* ZrNb2O7 in P21/c, monoclinic: r2SCAN+rVV10 calculated least direct gap 3.34 eV
* Zn2TcO4 in C2221: hybrid DFT (HSE06) calculated least direct gap 3.10 eV
* NiNbF8 in P-1, triclinic: r2SCAN+U+rVV10 calculated least direct gap 1.26 eV
* MgSe in I-43d: hybrid DFT (HSE06) calculated least direct gap 2.98 eV, calculated band gap with spin-orbit coupling 2.89 eV [measured: MgSe (zinc blende, F-43m): band gap 4.05 eV (300 K)]
* MnInO(AsO4) in Pnnm, orthorhombic: r2SCAN+U+rVV10 calculated least direct gap 0.40 eV
* NaTi(HF2)F4 in C2/c, monoclinic: HSEsol calculated least direct gap 6.96 eV, density 2.09 g/cm³, energy above competing phases 48 meV/atom
* Ge2TcO6 in P1: hybrid DFT (HSE06) calculated least direct gap 2.72 eV
* 1T-HfS2 in P-3m1, trigonal, NM calculation: r2SCAN+rVV10 calculated least direct gap 2.19 eV
* BaZnSbTe4 in Cmce, orthorhombic: DFT (r2SCAN) calculated least direct gap 0.66 eV
* KSbSeS in P21/m, monoclinic: hybrid DFT (HSE06) calculated least direct gap 0.64 eV, calculated band gap with spin-orbit coupling 0.56 eV
* Li2(OH)Cl in Pnma, orthorhombic: hybrid DFT (HSE06) calculated least direct gap 6.87 eV
* ScSnF7 in Imma, orthorhombic: hybrid DFT (HSE06) calculated least direct gap 7.63 eV